First-principles data

compound & case & functional & remark & result \\
\hline
non-crystalline HfO2 & one H2O molecule & r²SCAN on r²SCAN+rVV10 geometries & not checked against measurements; a learned potential made the glass; for the intact gas, which may also react with the glass & median over 5 cells of the minimum solution energy (relative to the free gas, negative if bound) -0.30 eV \\
bond scission in Mo(NH2)(HF)F* to give Mo(NH2)F* and HF* on a β-Mo2N(001) slab terminated by Mo and N atoms & - & r²SCAN+rVV10//rev-vdW-DF2 & this method puts whole depositions too far uphill & reaction energy at infinite separation of the adsorbed species 0.04 eV \\
wurtzite AlN alloyed with Mg and Si at 25% and 25% of the cation sites, respectively & unstressed single-domain crystal, disorder represented by a single Al24Mg12Si12N48 quasirandom cell & PBEsol & not checked against measurements & elastic modulus C11 332 GPa; elastic modulus C12 126 GPa; elastic modulus C13 104 GPa; elastic modulus C33 310 GPa; elastic modulus C44 101 GPa \\
amorphous Ga-Zn oxide (Ga:Zn = 5:1) & O atom (neighbours Ga at 1.82 Å (which has 4 O), Ga at 1.83 Å (4 O), Zn at 2.11 Å (5 O); 2.65 Å from the defect) at an O vacancy (charge +2; the missing O was bonded to 3 Ga; nearest metals Ga at 2.3 Å, Ga at 2.3 Å, Ga at 2.6 Å, Ga at 2.8 Å and Ga at 3.5 Å) & LAK ΔSCF on r²SCAN geometries & not checked against measurements; a learned potential made the glass; without the cell's charged background, about 0.2 eV higher per unit of positive charge & XPS chemical shift ΔEb of the O 1s level relative to its mean in the defect-free film -0.23 eV \\